crystal, symmetry, method, Re(ε) at 633 nm, imaginary part of the dielectric function at 633 nm
RhPt3Ga2, Pmc21, r²SCAN, -4.8, 26
La2SnP, Cmcm, r2SCAN+rVV10, 8.2, 11